Task: estimate the rev-vdW-DF2 with HSE06 band edges result for the Al interstitial in BiSbTe₃ [No. 10] (atomically ordered alloy, each species in equilibrium with its pure elemental phase) (remark: an unsure finite-size correction; a lower state may be missing; not checked against measurements).
Answer: defect formation energy E^f for a mid-gap Fermi level 0.29 eV and most stable charge state with the Fermi level at midgap 1 e

Q: What does r2SCAN+rVV10 with HSE06 band edges give for the Pd interstitial in ordered Ga₀.₅Al₀.₅Sb [No. 115] (atomically ordered alloy, each species in equilibrium with its pure elemental phase) (remark: a lower state may be missing; not checked against measurements)?
A: The defect formation energy E^f for a mid-gap Fermi level is 0.36 eV and the most stable charge state with the Fermi level at midgap is 0.00 e.